First-principles data

With r2SCAN + spin-orbit coupling, we obtain for hole transport in orthorhombic LiAlB$_{14}$ [Imma] a thermoelectric power at 300 K and a carrier density of 1e+18 cm⁻³ of 487 μV K⁻¹, a thermoelectric power at 300 K and a carrier density of 1e+19 cm⁻³ of 296 μV K⁻¹, a thermoelectric power at 300 K and a carrier density of 1e+20 cm⁻³ of 150 μV K⁻¹ and a thermoelectric power at 300 K and a carrier density of 1e+21 cm⁻³ of 68 μV K⁻¹.
Calculations on CaAg2Ge2 [I4/mmm] with r2SCAN meta-GGA yield an average on-site harmonic force constant for calcium of 47 N/m, an average on-site harmonic force constant for silver of 66 N/m and an average on-site harmonic force constant for germanium of 117 N/m.
Calculations on monoclinic TlCuPO$_{4}$ [C2/c] (600 K) with r2SCAN meta-GGA yield a phonon frequency below which 50% of the heat is carried for a grain size of 100 nm of 87 cm⁻¹ and a phonon frequency below which 90% of the heat is carried for a grain size of 100 nm of 498 cm⁻¹.
Calculations on electron carriers in orthorhombic Bi$_{2}$TeO$_{6}$ [Cmce] with HSE06 + spin-orbit coupling yield a thermoelectric power at 300 K and a carrier density of 1e+18 cm⁻³ of -386 μV K⁻¹, a thermoelectric power at 300 K and a carrier density of 1e+19 cm⁻³ of -197 μV K⁻¹ and a thermoelectric power at 300 K and a carrier density of 1e+20 cm⁻³ of -61 μV K⁻¹.
Calculations on orthorhombic SrSi$_{2}$O$_{5}$ [Cmce] with r2SCAN meta-GGA yield a phonon-induced slope of E$_{g}$(T) at 300 K without thermal expansion of -0.82 meV/K, a fixed-lattice el-ph contribution to ΔE$_{g}$(ZPR) of -707 meV and an electron-phonon renormalization of the band gap at 300 K (fixed lattice) of -840 meV.
With r2SCAN meta-GGA, we obtain for PbBrF [P4/nmm] a lead phonon band centre of 63 cm⁻¹, a bromine phonon band centre of 90 cm⁻¹ and a fluorine phonon band centre of 203 cm⁻¹.
With r2SCAN meta-GGA, we obtain for rhombohedral AgScSeS [R3m] a phonon contribution to the Helmholtz free energy (T = 50 K) of 29 meV per atom, a phonon contribution to the Helmholtz free energy (T = 100 K) of 23 meV per atom, a phonon contribution to the Helmholtz free energy (T = 200 K) of 0.0 meV per atom, a phonon contribution to the Helmholtz free energy (T = 298 K) of -34 meV per atom, a phonon contribution to the Helmholtz free energy (T = 600 K) of -181 meV per atom and a phonon contribution to the Helmholtz free energy (T = 1000 K) of -436 meV per atom.
With r2SCAN meta-GGA, we obtain for trigonal Cu$_{2}$ScAlO$_{4}$ [P$\bar{3}$m1] a specific heat at constant volume at 298 K of 0.571 J/g·K.
Calculations on GaMnCu2Te4 [I-42m, No. 121] (at a temperature of 300 K) with r2SCAN+rVV10 yield a frequency ω at which the normalized cumulative κ$_{L}$ reaches 50% of 29 cm⁻¹ and a frequency ω at which the normalized cumulative κ$_{L}$ reaches 90% of 72 cm⁻¹.
Calculations on electron carriers in monoclinic C$_{8}$H$_{6}$Br$_{2}$HgN$_{4}$ [P2$_{1}$/c] with r2SCAN + spin-orbit coupling yield a thermoelectric power at 900 K and a carrier density of 1e+18 cm⁻³ of -732 μV K⁻¹, a thermoelectric power at 900 K and a carrier density of 1e+19 cm⁻³ of -534 μV K⁻¹, a thermoelectric power at 900 K and a carrier density of 1e+20 cm⁻³ of -334 μV K⁻¹ and a thermoelectric power at 900 K and a carrier density of 1e+21 cm⁻³ of -127 μV K⁻¹.
With r2SCAN meta-GGA, we obtain for trigonal LaNb$_{7}$O$_{19}$ [P321] a largest electro-optic tensor element r$_{ij}$ of 3.13 pm/V, a maximum electro-optic figure of merit n³r of 43.9 pm/V and a largest electro-optic n³r normalised to the permittivity along the field of 0.72 pm/V.
With HSE06 + spin-orbit coupling, we obtain for electron carriers in tetragonal Cs$_{2}$UO$_{4}$ [I4/mmm] a thermoelectric power at 600 K and a carrier density of 1e+18 cm⁻³ of -680 μV K⁻¹, a thermoelectric power at 600 K and a carrier density of 1e+19 cm⁻³ of -481 μV K⁻¹, a thermoelectric power at 600 K and a carrier density of 1e+20 cm⁻³ of -284 μV K⁻¹ and a thermoelectric power at 600 K and a carrier density of 1e+21 cm⁻³ of -110 μV K⁻¹.